Simulation summary

r²SCAN predicts that CsZrO2F (space group P4/mmm, tetragonal) has a net spin moment of 0.00 μB/atom.
r²SCAN predicts that VReRhGa (space group F-43m, cubic) has a net spin moment of 0.00 μB/atom.
r²SCAN gives RuCu2Be3 (space group P4/mmm, tetragonal) a net spin moment of 0.00 μB/atom.
r²SCAN gives ThCl (space group P4/nmm, tetragonal) a net spin moment of 0.06 μB/atom.